Computed values

Crystal & Case & Method & Remark & Result \\
\hline
clean AlN(10$\bar{1}$0) & N atom (bonded to 2 C and Si, and to Al of the surface) of intact adsorbed SiH3(NiPr2), adsorbate coverage of 1.08 per nm² & PBEsol ΔSCF on r²SCAN+rVV10 geometries & its lab check passed, but had no case like this; at best metastable, as a reacted form is lower & E$_B$(N 1s) (adsorbate-free surface E$_{vac}$ = 0, calibrated to one experimental line) 404.90 eV; XPS chemical shift of N 1s from the substrate component 3.55 eV \\
hydroxylated (010) surface of β-Ga$_2$O$_3$ with OH densities of 5.8 nm⁻² (terminal) and 5.8 nm⁻² (bridging) & N atom (in C4H12N2Sn; bonded to 2 C and Sn; one of 2 alike) of the adsorbed product of the step O-H* + O-Sn(NMe2)3* → (O)2Sn(NMe2)2* + HNMe2 (earlier: Sn(NMe2)4 binds at O-H and loses NMe2 as HNMe2), adsorbate coverage of 0.73 per nm² & r²SCAN ΔSCF on r²SCAN+rVV10 geometries & its lab check passed, but had no case like this; the product may have lower forms & E$_B$(N 1s) (adsorbate-free surface E$_{vac}$ = 0, calibrated to one experimental line) 402.37 eV \\
OH-terminated α-cristobalite SiO$_2$(101) bearing 4.9 single Si–OH groups per square nanometer & N atom (in C12H31GaN3; bonded to H, 2 C and Ga; donating an H bond to O) of reacted Ga(NEt2)3 (turned into C12H31GaN3 (with H from the slab, on O)), adsorbate coverage of 0.61 per nm² & r²SCAN ΔSCF on r²SCAN+rVV10 geometries & its lab check passed, but had no case like this; other products may be lower & E$_B$(N 1s) (adsorbate-free surface E$_{vac}$ = 0, calibrated to one experimental line) 405.84 eV \\
bare GaAs(110) & N atom (in N2, which has no bond to the surface; bonded to N; one of 2 alike) of reacted N2O (split into N2 (with no bond to the surface) and O (on Ga)), coverage 0.74 per nm² & r²SCAN ΔSCF on r²SCAN+rVV10 geometries & its lab check passed, but had no case like this; other products may be lower; less sure, as electrons probably drifted into a level that the hole pulls down; a charge-transfer final state, so the main line may lie higher & E$_B$(N 1s) (adsorbate-free surface E$_{vac}$ = 0, calibrated to one experimental line) 406.20 eV \\
bare cubic TaN(100), distorted & surface N atom (bonded to 3 Ta, and to W of the adsorbate; 0.7 Å above the adsorbate-free surface's top heavy atom) beside intact adsorbed W(NtBu)2(NMe2)2, coverage 0.65 per nm² & RPBE ΔSCF on r²SCAN+rVV10 geometries & its lab check passed, but had no case like this; the thin slab distorts; the surface is metastable, as it has a lower form; the slab is probably too thin, so it may be 0.4 eV off; at best metastable, as a reacted form is lower; a bond of the surface opens & N 1s BE (vs. E$_F$, one-point calibration to experiment) 397.03 eV; XPS chemical shift of N 1s from the substrate component -1.42 eV \\
hydroxylated monoclinic HfO2(001), with 7.6 bridging OH per nm² & N atom (in C12H29N3Ta; bonded to C and Ta) of the adsorbed product of the step O-H* + Ta(NtBu)(NEt2)3 → O-Ta(NtBu)(NEt2)2* + HNEt2, coverage 0.95 per nm² & r²SCAN ΔSCF on r²SCAN+rVV10 geometries & its lab check passed, but had no case like this; the product may have lower forms & E$_B$(N 1s) (adsorbate-free surface E$_{vac}$ = 0, calibrated to one experimental line) 401.39 eV \\
clean TiN(100) & surface N atom (bonded to 5 Ti, and to In of the adsorbate; 0.1 Å below the adsorbate-free surface's top heavy atom) beside the adsorbed product of the step InMe3 → InMe2* + Me*, adsorbate coverage of 0.86 per nm² & PBEsol ΔSCF on r²SCAN+rVV10 geometries & its lab check passed, but had no case like this; the product may have lower forms & N 1s BE (vs. E$_F$, one-point calibration to experiment) 397.13 eV; XPS chemical shift of N 1s from the substrate component -0.30 eV \\
β-Si$_3$N$_4$(0001) (6.0 NH$_2$/nm², 6.0 NH/nm²) & surface N atom (bonded to H and Si, and to Sb of the adsorbate; accepting an H bond from N, donating an H bond to N; level with the adsorbate-free surface's top heavy atom) beside the adsorbed product of the step N-H* + SbCl3 → N-SbCl2* + HCl, adsorbate coverage of 0.67 per nm² & HSE06 ΔSCF on r²SCAN+rVV10 geometries & its lab check passed, but had no case like this; the product may have lower forms; less sure, as electrons probably drifted into a level that the hole pulls down & E$_B$(N 1s) (adsorbate-free surface E$_{vac}$ = 0, calibrated to one experimental line) 401.58 eV; XPS chemical shift of N 1s from the substrate component 1.14 eV \\